formula & system & method & remark & maximum opening diameter after the weakest-bound molecule is lost [angstrom] & covered area fraction (van der Waals spheres) & diameter of the largest opening between the molecules [angstrom] & mean thickness of the molecular layer, from the surface to each molecule's top atom [angstrom] \\
\hline
clean Cu(111) surface & full inhibitor layer of diethyl sulfide (bound by Et2S → C4H9S* + ½ H2), 1.48 nm² slab cell, inhibitor loading 2.7 molecules/nm² & r2SCAN+rVV10 & the full layer is unfavourable at 200 °C and 100 Pa & 5.0 & 0.89 & 1.5 & 4.5 \\
bare W(110) & full inhibitor layer of phenol (bound by phenol → C6H5O* + ½ H2), 1.48 nm² cell, 2.7 molecules per nm² & r2SCAN+rVV10 & - & 3.4 & 0.88 & 2.3 & 3.5 \\
a-SiO$_{2}$ with an OH site density of 4.1 sites/nm² & full inhibitor layer of benzotriazole (bound by benzotriazole + OH* → C6H4N3* + H2O), 1.45 nm² slab cell, inhibitor loading 2.1 molecules/nm² & r2SCAN+rVV10 & one patch of a glass that a learned potential made; the full layer is unfavourable at 200 °C and 100 Pa; the slab has a lower form & 5.4 & 0.64 & 4.7 & 3.6 \\
pristine (100) surface of TiN & full inhibitor layer of trimethoxy(phenyl)silane (bound by SiPh(OMe)3 → SiC8H11O2* + CH3O*), 1.78 nm² slab cell, inhibitor loading 1.1 molecules/nm² & r2SCAN+rVV10 & the full layer's count is a toss-up & 8.6 & 0.79 & 3.3 & 4.3 \\